{"formula": "FePt2Pd", "sg": "P4/mmm", "xc": "GGA-PBEsol", "net magnetization [Bohr magnetons per atom]": 1.1}
{"formula": "Pb2TiRuO6", "sg": "I4/m, No. 87", "xc": "r²SCAN", "net magnetization [Bohr magnetons per atom]": 0.2}
{"formula": "Heusler MnPd2Sb", "sg": "Fm-3m", "xc": "PBE+D2", "net magnetization [Bohr magnetons per atom]": 1.1, "expt.": "saturation moment per atom 1.1 μB (L2_1 Heusler)"}
{"formula": "MgMnO3", "sg": "I4/mcm", "xc": "GGA-PBEsol", "net magnetization [Bohr magnetons per atom]": 0.0}